Simulation summary

trigonal LaPbSbO<sub>6</sub> (space group P312), neutral point defect V<sub>O</sub>, cell size N<sub>atoms</sub> = 27 / PBEsol / calculated widest gap near the Fermi level: 1.667 eV / calculated gap between filled and empty levels: 1.667 eV
Ni5As (space group C2/m) / PET-OMat-S (machine-learned potential) / volume: 11 Å³ per atom
tetragonal SrLaNiO<sub>4</sub> (space group I4mm), point defect Cd<sub>Ni</sub>, sublattice concentration 1/5 / r2SCAN (remark: doubtful: two programs disagree under PBEsol) / substitution energy: 1.5 eV
GaAl2BN4 (space group I-4) / r2SCAN / calculated band gap: 3.7 eV
rhombohedral Hf<sub>2</sub>NbMoC<sub>4</sub> (space group R3m), (11-20) slab, 6.4 Å thin film / AM05 / density of states within about 0.2 eV of the Fermi level: 0.429 states/eV per atom
Sr2AlTe4 (space group P21/m) / r2SCAN / mean distance from Al to its 4 nearest neighbours: 2.609 Å
tetragonal SrRh<sub>2</sub>Ga<sub>2</sub> (space group I4/mmm), neutral point defect N<sub>i</sub>, cell size N<sub>atoms</sub> = 25 / r²SCAN+SOC / density of states within about 0.4 eV of the Fermi level: 0.228 states/eV per atom
hexagonal PuCl<sub>3</sub> (space group P6<sub>3</sub>/m), (0001) slab, 4.2 Å thin film / PET-OMat-S (machine-learned potential) / surface energy: 0.0 J/m²
V3Cr (space group P4/mmm), Mn substituting for Cr, 1 in 8 / r2SCAN / density of states within about 0.4 eV of the Fermi level: 1.302 states/eV per atom
monoclinic Ga<sub>5</sub>Al<sub>3</sub>As<sub>7</sub>Sb (space group Pm), point defect In<sub>Al</sub> (site 1 of 3), sublattice concentration 1/6 / r2SCAN / substitution energy: 0.6 eV
Sc2NiAs (space group Amm2), (010) surface, 9.1 Å film / r2SCAN / mean distance to the nearest neighbour: 2.558 Å / distance between the film's outermost nuclei: 7.599 Å / shortest distance between two atoms: 2.458 Å
1T-PtS2 (space group P-3m1) / r²SCAN+D3(BJ) / lattice constant a: 3.552 Å / lattice constant c: 5.085 Å [experiment: a = 3.537 Å (CdI2 type)]
PtAuGa2 (space group P-3m1), neutral H interstitial, 36-atom cell, from the pure elements / HSE06 (remark: doubtful: it includes the strain energy of another functional's geometry) / defect formation energy: 0.8 eV
trigonal GaAl<sub>3</sub>P<sub>3</sub>As (space group P3m1), (11-20) slab, 3.9 Å thin film / HISS / electron affinity: 3.5 eV
Zr4N (space group Cmce), (110) surface, 11.1 Å film / MS-B86bl / work function: 2.9 eV
hexagonal ScCuGe (space group P-62m), point defect In<sub>Ge</sub> (next to 6 Cu and 3 Sc), doped with 11.1% indium / r2SCAN / lattice constant a: 6.522 Å / lattice constant c: 4.002 Å / mean distance from the doped site to its 9 nearest neighbours: 2.712 Å / change in volume per atom: 1.754 %
rhombohedral TaTiSi<sub>2</sub> (space group R-3m) / PBEsol / density of states within about 0.2 eV of the Fermi level: 0.603 states/eV per atom / mean Fermi velocity: 4.054 10⁵ m/s
triclinic Sc<sub>8</sub>CuC<sub>4</sub> (space group P-1), point defect Mg<sub>Sc</sub> (site 1 of 2), sublattice concentration 1/16 / PBEsol (remark: doubtful: it relaxed to a cell whose proportions differ from the given one's by over 8%) / substitution energy: 0.9 eV
orthorhombic ZrNbFe<sub>2</sub>P<sub>2</sub> (space group Pmn2<sub>1</sub>) / r2SCAN / mean distance from Nb to its 16 nearest neighbours: 2.889 Å
trigonal Mg<sub>2</sub>Al<sub>2</sub>Se<sub>3</sub>Te<sub>2</sub> (space group P-3m1), neutral point defect Xe<sub>i</sub>, 63-atom cell, chemical potentials of the pure elements / r2SCAN (remark: doubtful: it includes the strain energy of another functional's geometry) / defect formation energy: 3.8 eV
triclinic CsVSSe<sub>2</sub> (space group P-1) / r2SCAN / largest spin moment on one atom: 1.030 μB
rhombohedral Ga<sub>7</sub>AlAsSb<sub>7</sub> (space group R3m), neutral point defect Sb<sub>Ga</sub> (site 6 of 7), cell size N<sub>atoms</sub> = 48 / PBEsol / mean outward shift of the defect site's first shell of neighbours: 0.263 Å / largest shift of a host atom: 0.338 Å
monoclinic Pb<sub>4</sub>Sn<sub>3</sub>S<sub>4</sub>Se<sub>3</sub> (space group Cm), point defect Sb<sub>S</sub> (site 3 of 4), sublattice concentration 1/12 / r2SCAN (remark: doubtful: it includes the strain energy of another functional's geometry) / substitution energy: 2.0 eV
hexagonal Li<sub>2</sub>Ba<sub>2</sub>PSb (space group P-6m2) / PET-OMat-S (machine-learned potential) / energy of formation: -0.9 eV per atom